| Crystal | Case | Method | Remark | Result |
|---|---|---|---|---|
| methylated amorphous SiO2 (a model of SiOCH), with 2.8 Si-CH3 and 1.4 OH per nm² | (ethylcyclopentadienyl)(pyrrolyl)ruthenium adsorbed on a full inhibitor layer of bis(dimethylamino)dimethylsilane (bound by SiMe2(NMe2)2 + H* → SiC4H12N* + C2H7N; 0.7 per nm²), 1.45 nm² cell | optB88-vdW//r2SCAN+rVV10 | not checked against measurements; one patch of a glass that a learned potential made; the slab may have a lower form | energy change on adsorption of the intact molecule (negative if bound) -0.93 eV |
| amorphous InGaZnO4 with a surface OH density of 6.9 nm⁻² | Ti atom (in C6H18N3Ti; bonded to 3 N, and to 2 O of the surface) of the adsorbed product of the step O-H* + Ti(NMe2)4 → O-Ti(NMe2)3* + HNMe2, surface concentration Γ = 0.86 nm⁻² | r2SCAN ΔSCF on r2SCAN+rVV10 geometries | not checked against measurements; one small patch, and a learned potential made the glass; the surface is metastable, as it has a lower form; the product may have lower forms; less sure for a transition metal in a compound | core-level Ti 2p3/2 binding-energy shift (relative to Ti bonded to 4 N in gaseous Ti(NMe2)4) 0.46 eV; initial-state part of the Ti 2p3/2 shift (relative to Ti bonded to 4 N in gaseous Ti(NMe2)4) 1.35 eV; final-state (screening) part of the Ti 2p3/2 shift (relative to Ti bonded to 4 N in gaseous Ti(NMe2)4) -0.89 eV |
| gas-phase reaction e + C2F5Br → CF3⁺ + CF2Br + 2e | parent molecule: bromopentafluoroethane | CCSD(T)//ωB97X-D3(BJ) | - | thermochemical reaction threshold ΔE(0 K) 13.01 eV |
| amorphous Si3N4 with 4.3 F and 4.3 NH per nm² | butanethiol adsorbed, 1.16 nm² cell | transition-state theory on r2SCAN+rVV10 | not checked against measurements; one patch of a glass that a learned potential made; the slab has a lower form | Arrhenius desorption activation energy of the intact molecule at 250 °C 0.58 eV; log10 of the frequency factor for molecular desorption in s⁻¹ at 250 °C 16.7; log10 of the rate coefficient for molecular desorption in s⁻¹ at 150 °C 9.8; log10 of the rate coefficient for molecular desorption in s⁻¹ at 250 °C 11.1; log10 of the rate coefficient for molecular desorption in s⁻¹ at 350 °C 12.0; log10 of the rate coefficient for molecular desorption in s⁻¹ at 450 °C 12.6 |